First-principles data

Task: estimate the OFR2 result for a neutral carbon vacancy defect in VZr2CN2 (space group P3m1) (24-atom cell, from the pure elements) (remark: doubtful: it includes the strain energy of another functional's geometry).
Answer: ΔEf 0.95 eV

Q: What does DFT (LDA) give for NiSrSi3 (100) (space group I4mm) (6.2 Å film) (remark: doubtful: it includes the strain energy of another functional's geometry)?
A: The specific surface energy is 1.22 J m-2.

Q: What does DFT (LDA) give for iodine substituting for sulfur (site 3 of 3) in SnZnCu2S4 (space group Pmn2_1) (1 in 16) (remark: doubtful: it includes the strain energy of another functional's geometry)?
A: The energy of substitution is 1.19 eV.

Q: What does DFT-PBEsol give for α-NiS (remark: doubtful)?
A: The avg. Fermi velocity vF is 3.694 10⁵ m/s.

Q: What does DFT-PBEsol give for titanium substituting for silver (6-fold site) in Ag4TeO4S (space group P2_13) (1 in 16)?
A: The average distance from the dopant site to its nearest neighbor is 1.915 Å and the per-atom volume change ΔV/V0 is 2.645 %.

Q: What does optB88-vdW give for sulfur substituting for oxygen (2-fold site) in cubic In2Ge2O7 (1 in 28) (remark: doubtful: it includes the strain energy of another functional's geometry)?
A: The energy of substitution is 3.82 eV.

Q: What does SG4 give for Rh2B (010) (space group Pnma) (5.7 Å film) (remark: doubtful: it includes the strain energy of another functional's geometry)?
A: The specific surface energy is 2.36 J m-2.

Q: What does DFT (r2SCAN) give for gold substituting for hafnium in HfSiO4 (space group I4_1/amd) (1 in 8) (remark: doubtful: it includes the strain energy of another functional's geometry)?
A: The energy of substitution is 15.35 eV.

Task: estimate the hybrid DFT (HSE06) result for γ2-Mn5Al8 (space group R3m).
Answer: electronic DOS in a window of about ±0.4 eV centered on the Fermi energy 0.366 states/eV per atom, spin polarization near the Fermi level -23.57 % and maximum spin magnetic moment on a single atom 3.659 Bohr magnetons

Task: estimate the HISS result for Ga substituting for Al in CrCuAl (space group P4/nmm) (1 in 8).
Answer: electronic DOS in a window of about ±0.4 eV centered on the Fermi energy 0.247 states/eV per atom

Task: estimate the DFT (r2SCAN) result for a neutral magnesium vacancy defect in MgK2C2O6 (space group R-3m) (44-atom cell).
Answer: net spin magnetic moment per cell 2 Bohr magnetons and maximum spin magnetic moment on a single atom 0.089 Bohr magnetons

Task: estimate the hybrid DFT (HSE06) result for AlCu2Mn Heusler alloy (110) (space group Fm-3m) (6.2 Å film).
Answer: electron work function 4.55 eV

Task: estimate the PBEsol+DMFT result for Ta2CrMn3 (space group R-3m).
Answer: largest long-lived d-shell local moment in the paramagnetic state 0.877 Bohr magnetons and largest equal-time local magnetic moment of any d shell 2.197 Bohr magnetons

Q: What does optB86b-vdW give for a 2D sheet of MgI2 (space group P3m1) (4 layers)?
A: The E_vac − E_VBM is 6.52 eV.

Q: What does WC give for Ti3RhPt2 (space group P4/mmm) (remark: doubtful: it includes the strain energy of another functional's geometry)?
A: The formation enthalpy is -0.86 eV per atom.

Task: estimate the DFT (r2SCAN) result for CuPt2 (10-11) (space group R-3m) (11.6 Å film).
Answer: ⟨dNN⟩ 2.563 Å, slab thickness between the outermost nuclei 9.142 Å and shortest interatomic distance 2.549 Å